Computed values

Crystal & Space group & Case & Theory & Remark & Result \\
\hline
MoIrCo2 & P4/mmm & neutral Ir-on-Mo antisite, 32-atom cell & r2SCAN+rVV10 & - & D(E) averaged from about 0.4 eV below to about 0.4 eV above E$_{F}$ 0.820 states/eV per atom; spin polarisation near the Fermi level -7.05 %; total magnetization of the cell 15.73 Bohr magnetons; largest local magnetic moment (spin contribution) 1.141 Bohr magnetons \\
Hf$_{3}$Zn$_{3}$N & Fd$\bar{3}$m & Co atom occupying a Zn lattice site (12-fold site), 1/12 substitution & OFR2 & - & D(E) averaged from about 0.4 eV below to about 0.4 eV above E$_{F}$ 0.568 states/eV per atom \\
B8 AlAs & - & S atom occupying an As lattice site, S doping level: 5.56% & PBEsol & doubtful & D(E) averaged from about 0.4 eV below to about 0.4 eV above E$_{F}$ 0.170 states/eV per atom \\
NbAuAl & P-6m2 & neutral Nb vacancy, 36-atom cell & r2SCAN+D3(BJ)+SOC & - & D(E) averaged from about 0.4 eV below to about 0.4 eV above E$_{F}$ 0.540 states/eV per atom \\
SrCa$_{2}$LaIr & P2/m & Pt atom occupying an Ir lattice site, 1/6 substitution & r2SCAN+rVV10 & - & D(E) averaged from about 0.4 eV below to about 0.4 eV above E$_{F}$ 0.698 states/eV per atom \\
Mo$_{3}$P & C2 & As atom occupying a P lattice site, 1/8 substitution & PBEsol & - & D(E) averaged from about 0.4 eV below to about 0.4 eV above E$_{F}$ 0.696 states/eV per atom \\
Y$_{2}$Pt$_{4}$Ga$_{3}$Si & P$\bar{4}$m2 & Pb atom occupying a Si lattice site, 1/4 substitution & HSE06 & - & D(E) averaged from about 0.4 eV below to about 0.4 eV above E$_{F}$ 0.338 states/eV per atom \\
Cu$_{2}$AgAsS$_{4}$ & C2 & - & PBEsol & - & D(E) averaged from about 0.4 eV below to about 0.4 eV above E$_{F}$ 0.261 states/eV per atom; mixing energy relative to Cu$_{3}$AsS$_{4}$ and Ag$_{3}$AsS$_{4}$ in the I$\bar{4}$2m structure 18.67 meV atom⁻¹ \\
LaZnGe & I-4m2 & - & PBEsol & - & D(E) averaged from about 0.4 eV below to about 0.4 eV above E$_{F}$ 0.554 states/eV per atom; VRH shear modulus G 55.21 GPa; E$_{Hill}$ 133.9 GPa; VRH Poisson's ratio 0.213; longitudinal wave speed c$_{L}$ in a polycrystal 4.692 km s⁻¹; aggregate shear-wave velocity V$_{S}$ 2.834 km s⁻¹ \\
Ti$_{3}$TaC & C2/m & - & AM05 & - & D(E) averaged from about 0.4 eV below to about 0.4 eV above E$_{F}$ 0.975 states/eV per atom \\
Nb$_{4}$W$_{2}$RuCu & R$\bar{3}$m & - & PBEsol & - & D(E) averaged from about 0.4 eV below to about 0.4 eV above E$_{F}$ 0.606 states/eV per atom \\
ordered W$_{0.5}$Mo$_{1.5}$CuAl$_{5}$ & Cmmm & neutral antisite W on the Mo sublattice (next to 12 Al), calculated in a cell of 32 atoms & PBEsol & - & D(E) averaged from about 0.4 eV below to about 0.4 eV above E$_{F}$ 0.186 states/eV per atom \\
BaCuS$_{2}$ & P4/mmm & - & r2SCAN & - & D(E) averaged from about 0.4 eV below to about 0.4 eV above E$_{F}$ 0.327 states/eV per atom; VRH shear modulus G 28.97 GPa; E$_{Hill}$ 74.38 GPa; elastic tensor component C$_{11}$ 119.3 GPa; elastic tensor component C$_{12}$ 54.53 GPa; elastic tensor component C$_{13}$ 23.93 GPa \\
PdCu$_{4}$In & F$\bar{4}$3m & - & PBEsol & - & D(E) averaged from about 0.4 eV below to about 0.4 eV above E$_{F}$ 0.367 states/eV per atom \\
Ni3Cu & P4/mmm & Ag substituting for Cu, 1 in 8 & PBEsol & - & D(E) averaged from about 0.4 eV below to about 0.4 eV above E$_{F}$ 1.273 states/eV per atom; spin polarisation near the Fermi level -56.39 %; total magnetization of the cell 13.34 Bohr magnetons; largest local magnetic moment (spin contribution) 0.641 Bohr magnetons \\
Hf$_{3}$Pt$_{2}$NiAl$_{3}$ & P$\bar{6}$2m & - & BLYP & - & D(E) averaged from about 0.4 eV below to about 0.4 eV above E$_{F}$ 0.418 states/eV per atom \\
ordered Ta$_{0.5}$Nb$_{0.5}$VO$_{3}$ & R3 & - & optPBE-vdW & - & D(E) averaged from about 0.4 eV below to about 0.4 eV above E$_{F}$ 0.422 states/eV per atom; spin polarisation near the Fermi level 6.40 %; largest local magnetic moment (spin contribution) 1.976 Bohr magnetons \\
CoPdCuSn & P3m1 & - & r2SCAN+rVV10 & - & D(E) averaged from about 0.4 eV below to about 0.4 eV above E$_{F}$ 0.938 states/eV per atom \\
ordered Sn$_{0.25}$Si$_{0.75}$ & C2/m & neutral Sn-site vacancy, calculated in a cell of 32 atoms & PBEsol & - & D(E) averaged from about 0.4 eV below to about 0.4 eV above E$_{F}$ 0.182 states/eV per atom \\
ordered Hf$_{0.25}$Zr$_{4.75}$Ga$_{3}$O & Amm2 & - & r2SCAN & - & D(E) averaged from about 0.4 eV below to about 0.4 eV above E$_{F}$ 0.545 states/eV per atom \\
Nb$_{2}$CSb & R$\bar{3}$m & Sn atom occupying a Sb lattice site, 1/13 substitution & r2SCAN+D3(BJ) & - & D(E) averaged from about 0.4 eV below to about 0.4 eV above E$_{F}$ 0.616 states/eV per atom \\
kotulskite (PdTe) & P63/mmc & Ge substituting for Te, 1 in 16 & PBEsol & - & D(E) averaged from about 0.4 eV below to about 0.4 eV above E$_{F}$ 0.512 states/eV per atom \\
L12-ordered CoPt$_{3}$ & - & Fe atom occupying a Co lattice site, 1/8 substitution & HISS & - & D(E) averaged from about 0.4 eV below to about 0.4 eV above E$_{F}$ 0.436 states/eV per atom; spin polarisation near the Fermi level 4.04 %; largest local magnetic moment (spin contribution) 3.808 Bohr magnetons \\
Y$_{4}$BiAsTe$_{2}$ & P2/m & neutral As-site vacancy, calculated in a cell of 32 atoms & r2SCAN & - & D(E) averaged from about 0.4 eV below to about 0.4 eV above E$_{F}$ 0.444 states/eV per atom \\
ScAuSi & P$\bar{6}$m2 & neutral interstitial O atom, calculated in a cell of 24 atoms & r2SCAN-L & doubtful: the average over energy may be far from the value at the Fermi level itself, and can even change the other way & D(E) averaged from about 0.4 eV below to about 0.4 eV above E$_{F}$ 0.422 states/eV per atom \\
Zr$_{10}$AlSnSb$_{4}$ & C2 & - & MS1 & - & D(E) averaged from about 0.4 eV below to about 0.4 eV above E$_{F}$ 0.696 states/eV per atom \\
Pd5Au6 & C2/m & - & r2SCAN & - & D(E) averaged from about 0.4 eV below to about 0.4 eV above E$_{F}$ 0.697 states/eV per atom \\
Ca$_{3}$FeN$_{3}$ & Cmcm & - & PBEsol & - & D(E) averaged from about 0.4 eV below to about 0.4 eV above E$_{F}$ 0.459 states/eV per atom; spin polarisation near the Fermi level 0.04 %; largest local magnetic moment (spin contribution) 1.472 Bohr magnetons \\
Sr$_{3}$Ag$_{2}$Zn$_{2}$P$_{4}$ & P$\bar{3}$m1 & Si atom occupying a P lattice site (4-fold site), 1/16 substitution & HSE06 & - & D(E) averaged from about 0.4 eV below to about 0.4 eV above E$_{F}$ 0.079 states/eV per atom \\
Sn2Ge2SSe7 & P1 & In substituting for Ge (next to 6 Se), 1 in 4 & rVV10 & doubtful: it relaxed to a cell whose proportions differ from the given one's by over 8% & D(E) averaged from about 0.4 eV below to about 0.4 eV above E$_{F}$ 0.500 states/eV per atom \\
Y$_{2}$Sc$_{2}$In$_{2}$O & I4/mmm & - & vdW-DF-C09 & - & D(E) averaged from about 0.4 eV below to about 0.4 eV above E$_{F}$ 0.587 states/eV per atom \\
La2CuIn7 & P4mm & neutral In vacancy (site 2 of 5), 30-atom cell & r2SCAN & - & D(E) averaged from about 0.4 eV below to about 0.4 eV above E$_{F}$ 0.368 states/eV per atom \\